Crystal & Space group & System & Functional & Remark & Result \\
\hline
amorphous GeS2 & - & reaction Ge-S + HBr → Ge-Br + H-S of one molecule with one Ge-S bond, at one 2.14 Å bond picked for a low product, with the attacked Ge bonded to 3 S, and the leaving S to 2 Ge at an angle of 104° to the bond & PBE0-D3(BJ) on r²SCAN+rVV10 geometries & a learned potential made the glass; the molecule splits at another bond first; the attacked bond doesn't fully break & theoretical Γ-point band gap of the product supercell 3.04 eV \\
amorphous In-Ga-Zn oxide (In:Ga:Zn = 5:1:3) & - & O atom (bonded to 2 In and 1 Ga at 1.85 to 2.20 Å), defect-free, quenched sample 5 & r2SCAN & such values missed their lab check; a learned potential made the glass & C_Q(¹⁷O) 4.33 MHz; asymmetry parameter of the nuclear quadrupole interaction 0.51 \\
antimony-doped diamond (Fd-3m, 0.781% of C sites substituted, 1.4×10²¹ cm⁻³) & - & non-SOC calculation, ordered array of neutral impurities, host at its undoped r2SCAN lattice constants & LAK on r²SCAN geometries & not checked against measurements & E_F relative to the CB edge (undoped host, rigid bands, equal number of added electrons) 0.262 eV; N(E_F) of the undoped host with rigid bands filled to the same electron concentration 8e+21 per eV per cm³ \\
wurtzite GaN & P63mc & Mg on Ga's site next to Mn on Ga's site, in its lowest form at each charge & r2SCAN & not checked against measurements & charge-state +1 relaxation volume, Fermi level pinned to the valence band edge 1.7 Å³; relaxation volume for q = +1, E_F at the CBM 7.4 Å³; sensitivity of the defect formation energy to biaxial tensile strain in the (001) plane, charge state +1, electron chemical potential at the VBM -75 meV/%; linear coefficient of E_f(ε) for uniaxial stress in the [100] direction, ε > 0 in tension, charge state +1, ε_F at the VBM -25 meV/% \\
cubic gallium phosphide & - & defect pair of an interstitial H atom and a Mg dopant on a Ga site, charge 0, Cs symmetry, local vibrational mode: the 2nd highest of 6, a bend or wag of H across its bond to P & r2SCAN & the cell may be too small; less sure, as it changed much with one k-point & Δω_harm (H→D at the defect) -135.6 cm^-1; H/D wavenumber ratio in the harmonic approximation on deuteration of the defect 1.286; ²⁴Mg → ²⁶Mg isotope shift of the harmonic frequency (defect Mg atom substituted) -1.1 cm^-1 \\
interstitial O in non-crystalline In-Ga oxide of metal ratio In:Ga = 1:5 & - & where it rests as peroxide at charge 0, bond lengths O–Ga 1.87, 2.12 Å on one end and O–Ga 1.89 Å on the other & DD-PBE0 & a learned potential made the glass; not checked against measurements, and a related check on crystals missed; a single hole may be bound too weakly; one site in one model; includes a lasting rearrangement of the glass & (0/-) acceptor level below the conduction band 1.81 eV; (-/2-) double acceptor level below the conduction band 2.34 eV; (0/-) acceptor level above the valence band 2.64 eV; (-/2-) double acceptor level above the valence band 2.11 eV \\
short-circuited Pt(111)/wurtzite Al0.67Sc0.33N(0001)/Pt(111) capacitor & - & 8 cation planes thick, ordered alloy with zigzag chains of the rarer cation, fcc Pt strained to fit the film, single domain, with 1/3 O added for each outermost cation at its top interface, polarized toward the top interface, at the interface that the polarization points away from & r²SCAN+rVV10 & not checked against measurements; an interface reacted & d_int (last cation plane of the film to first plane of the electrode) 2.56 Å; buckling Δz of the first electrode plane 0.42 Å; Bader charge summed over the near half of the electrode, per interface area 0.44 e/nm²; average atoms-in-molecules (AIM) charge q(N) of the film's outermost nitrogen -1.84 e; signed distance from the film's outermost cation plane to its outermost nitrogen atom (outward positive) 0.48 Å \\
non-crystalline In-Zn oxide of metal composition In:Zn = 5:1 & - & O atom (neighbours Zn at 1.86 Å (which has 4 O), Zn at 2.01 Å (5 O), In at 2.12 Å (5 O), In at 2.27 Å (5 O); 2.72 Å from the defect) at an O vacancy (charge 0; the missing O was bonded to 2 In and 2 Zn; nearest metals In at 1.6 Å, Zn at 1.9 Å, In at 2.2 Å, Zn at 2.7 Å and In at 3.8 Å) & r2SCAN & such values missed their lab check; a learned potential made the glass; it may ionize in a larger cell & C_Q(¹⁷O) 1.15 MHz; asymmetry parameter of the nuclear quadrupole interaction 0.38 \\